DFT results

* Ti4C3As in P63/mmc: r2SCAN meta-GGA D(E) averaged from about 0.4 eV below to about 0.4 eV above E_F 0.338 states/eV per atom
* Ti2Co3Al in Cmmm: GGA-PBEsol D(E) averaged from about 0.4 eV below to about 0.4 eV above E_F 0.780 states/eV per atom, spin polarisation near the Fermi level 19.46 %, max. atomic spin moment m_s 0.691 μB
* BaGaAl in P3m1, neutral Ba interstitial, 54-atom cell: HSE06 hybrid DFT D(E) averaged from about 0.4 eV below to about 0.4 eV above E_F 0.496 states/eV per atom
* IrPdCuGa in F-43m: AM05 D(E) averaged from about 0.4 eV below to about 0.4 eV above E_F 0.439 states/eV per atom
* orthorhombic RuB2: GAM D(E) averaged from about 0.4 eV below to about 0.4 eV above E_F 0.298 states/eV per atom
* ZrIrP in Pnma: r2SCAN meta-GGA D(E) averaged from about 0.4 eV below to about 0.4 eV above E_F 0.215 states/eV per atom
* In3N2As in P3m1: HSE06 hybrid DFT D(E) averaged from about 0.4 eV below to about 0.4 eV above E_F 0.102 states/eV per atom
* Ti2MnPt2CuAl2 in P-4m2: AM05 D(E) averaged from about 0.4 eV below to about 0.4 eV above E_F 0.609 states/eV per atom
* Po in R-3m: optB88-vdW D(E) averaged from about 0.4 eV below to about 0.4 eV above E_F 0.601 states/eV per atom
* Ca2CuZn4Ge3 in C222, gallium substituting for germanium (4-fold site), site fraction 1/9: r2SCAN meta-GGA D(E) averaged from about 0.4 eV below to about 0.4 eV above E_F 0.268 states/eV per atom
* Ca2Ru2O7 in I41/amd, arsenic substituting for ruthenium, site fraction 1/8: HSE06 hybrid DFT (remark: doubtful: the cells may differ in a second way, such as a distortion that only some of them made, so their differences needn't come from the stated change) D(E) averaged from about 0.4 eV below to about 0.4 eV above E_F 0.315 states/eV per atom
* Y2NiZn in Fm-3m, copper substituting for nickel, doped with 25% copper: vdW-DF2 D(E) averaged from about 0.4 eV below to about 0.4 eV above E_F 0.867 states/eV per atom